Calculated properties

We ran r2SCAN with HSE06 band edges on a nitrogen-on-oxygen antisite defect in rhombohedral SrC2O2N2 (R3c, rhombohedral) (18b site (0.14, 0.43, 0.81), in equilibrium with the compound's decomposition products) and found that its formation energy at the VBM for charge state 0 is 1.74 eV. When the silicon self-interstitial in ringwoodite (Mg2SiO4) (growth conditions most conducive to defect formation) is calculated with r2SCAN with HSE06 band edges (remark: further charges may be stable), the formation energy at the VBM for charge state +4 is -8.08 eV, the formation energy at the VBM for charge state +2 is -1.89 eV, the formation energy at the VBM for charge state +1 is 2.42 eV and the formation energy at the VBM for charge state 0 is 7.52 eV. We ran r2SCAN with HSE06 band edges on a missing nitrogen atom in orthorhombic barium vanadium nitride Ba2VN3 (Cmce, orthorhombic) (Wyckoff site 8f, x = 0, y = 0.1, z = 0.37, optimal growth conditions for forming this defect) (remark: further charges may be stable) and found that its formation energy at the VBM for charge state 0 is 1.05 eV. We ran r2SCAN with HSE06 band edges on Fe on Al's site in alpha-Al2O3 (R-3c) (in the growth that favours it most) and found that its formation energy at the VBM for charge state +2 is -2.68 eV, its formation energy at the VBM for charge state +1 is -1.43 eV and its formation energy at the VBM for charge state 0 is 0.58 eV. We ran r2SCAN with HSE06 band edges on the lead self-interstitial in orthorhombic PbB4O7 (Pmn2_1, orthorhombic) (growth conditions most conducive to defect formation) (remark: further charges may be stable) and found that its formation energy at the VBM for charge state +4 is -0.04 eV and its formation energy at the VBM for charge state +3 is 0.98 eV. We ran r2SCAN with HSE06 band edges on a missing tin atom in orthorhombic indium tin oxide In2SnO5 (Cmcm, orthorhombic) (growth conditions most conducive to defect formation) and found that its formation energy at the VBM for charge state +4 is 3.52 eV and its formation energy at the VBM for charge state +2 is 4.31 eV. We ran r2SCAN with HSE06 band edges on Ba on Sr's site in celestine (SrSO4) (Pnma) (in the growth that favours it most) and found that its formation energy at the VBM for charge state 0 is 0.13 eV and its formation energy at the VBM for charge state -2 is 12.76 eV. We ran r2SCAN+rVV10 with HSE06 band edges on Cl on O's site in C6H4CsNO3 (P21/c) (site 4e at 0.14 0.49 0.16, in equilibrium with the phases into which the crystal would decompose) (remark: further charges may be stable) and found that its formation energy at the VBM for charge state +1 is 0.94 eV.